Computed values

According to r²SCAN, Au₂HgGeTe₄ [I4̄2m, tetragonal] (+1% uniaxial strain along [100], other dimensions held) has a near-Fermi-level density of states (DOS, window half-width ≈ 0.2 eV) of 0.111 states/eV per atom, a strain energy of 0.639 meV per atom and a uniaxial stress (+ tensile, − compressive) of 0.628 GPa. At the DFT-LDA level, KSnF₃ (potassium trifluorostannate(II)) [P2₁/m, monoclinic] (remark: doubtful) shows a CBM effective mass of 0.78 mₑ. At the TPSS level, CrGaV₂O₈ [C2/m, monoclinic] shows a maximum atom-resolved spin moment of 2.735 μ_B. At the r²SCAN level, CsCl-type nickel monoaluminide (+2.25% shear strain between [001] and [110]) shows a near-Fermi-level density of states (DOS, window half-width ≈ 0.2 eV) of 0.406 states/eV per atom, a Fermi velocity averaged over the Fermi surface of 7.120 10⁵ m/s, a strain energy of 2.646 meV per atom and a shear stress of 3.193 GPa. At the HSE06+D3(BJ) level, Sn₃S₄Se₂ [C2/m, monoclinic] (-1.5% uniaxial strain along [010]) shows a calculated band gap Eg of 1.43 eV. According to BEEF-vdW, Pb3SnSe4 [R-3m] (-3% biaxial strain in the (0001) plane) has a volume of 29.4 Å^3/atom. At the evGW0@r²SCAN level, BaMg₂AsSb [P3m1, trigonal] shows a calculated minimum direct band gap of 1.978 eV. At the r²SCAN level, Mg₃La₃AlGa₂Si₃ [C2, monoclinic] shows a calculated density of 4.328 g/cm^3, a mean NN distance of 2.775 Å, a lattice parameter along the a axis of 9.072 Å, a b-axis length of 11.12 Å, a unit-cell edge length c of 5.840 Å and a lattice parameter β (conventional cell) of 105.3 °. At the HSE level, GaY₂Ag [Fm3̄m, cubic] (remark: doubtful: it includes the strain energy of another functional's geometry) shows an E_f of -0.56 eV per atom. At the HSE level, FeB-type hafnium monosilicide [Pnma, orthorhombic] (+1.12% shear strain between [010] and [100]) shows a calculated band gap Eg of 0.00 eV. At the GGA-PBEsol level, AgMgZnGaS₄ [I4̄, tetragonal] shows a directionally averaged hole effective mass (harmonic mean) of 0.554 mₑ, a Hill-averaged shear modulus GH of 23.23 GPa, a Young's modulus (Voigt–Reuss–Hill average) of 62.72 GPa, a highest Γ-point phonon frequency of the simulation cell of 352.1 cm-1, a mixing enthalpy with respect to I4̄2m AgZn₂GaS₄ and I4̄2m AgMg₂GaS₄ of -0.409 meV per atom and a ν_VRH of 0.350. At the HSE level, TiNi2Al3 [P4/mmm] shows a calculated band gap Eg of 0.00 eV. According to HSE06+BSE, Ag₃TaSSe₃ [R3m, rhombohedral] (-0.75% biaxial strain in the (0001) plane) has a binding energy of the lowest zero-momentum exciton of 0.640 eV and an excitation energy of the lowest-lying bright excitonic state of 2.520 eV. At the PBEsol+DMFT level, Y₂CrN [R3̄m, rhombohedral] shows a highest long-lived on-site d-electron moment in the paramagnetic (PM) phase of 4.732 μ_B and a largest instantaneous d-shell magnetic moment of 4.766 μ_B. At the HSE level, WNbMo₃ [R3m, rhombohedral] (remark: without LO-TO splitting) shows an ω_max(Γ) of 256 cm-1. At the GGA-PBEsol level, TaAg3Zn2 [P4/mmm] shows an elastic tensor component C33 of 147.9 GPa, an elastic tensor component C44 of 71.95 GPa, a direction-averaged Drude plasma frequency of 6.651 eV, an intraband plasma energy for polarisation parallel to the basal plane of 7.324 eV, a Drude plasma energy ħω_p along the c axis of 5.040 eV and a ρ0λ averaged over transport directions of 9.477 10⁻¹⁶ Ω m². At the SCAN level, TiRhPtAl [I4̄m2, tetragonal] shows a Fermi velocity averaged over the Fermi surface of 3.647 10⁵ m/s. According to r²SCAN, In₅PAs₃Sb [R3m, rhombohedral] has a lowest Γ-point phonon frequency excluding acoustic modes (imaginary reported as negative) of 29.00 cm-1, a lattice thermal conductivity at 300 K, averaged over x, y and z of 12.72 W m-1 K-1, a κph(300 K) perpendicular to the c axis of 13.93 W m-1 K-1, a κL,c(300 K) of 10.31 W m-1 K-1 and a mean phonon thermal conductivity κph at 300 K, excluding phonon-isotope scattering of 12.76 W m-1 K-1. At the PET-OMAD-S (machine-learned potential) level, Sn2SiC3 [Imm2] shows a volume of 13.8 Å^3/atom. At the HSE level, ordered In₀.₂Ga₀.₈Sb [R3m, rhombohedral] (at 3 GPa) shows a calculated minimum direct band gap of 0.741 eV. According to MN15-L, GaAlBAs3 [Imm2] has a calculated band gap Eg of 1.12 eV. At the GGA-PBEsol level, CaReF₆ [R3̄, rhombohedral] (-1% biaxial strain in the (11-20) plane) shows a unit-cell edge length c of 14.37 Å, a calculated density of 3.986 g/cm^3, a mean NN distance of 1.988 Å, a shortest Re–X distance (X in the first shell) of 1.952 Å, a longest Re bond length in the first coordination shell of 1.953 Å and a lattice strain Δd/d0 of the (112̄0) planes of -0.096 %. At the r²SCAN level, Mg₄LaY [F4̄3m, cubic] (-1.5% biaxial strain in the (110) plane) shows a lowest Γ-point phonon frequency excluding acoustic modes (imaginary reported as negative) of 74.68 cm-1. According to GGA-PBEsol, CdZn3Te4 [R3m] (+4.5% uniaxial strain along [11-20], other dimensions held) has a strain energy of 13.49 meV per atom and a uniaxial stress (+ tensile, − compressive) of 3.142 GPa.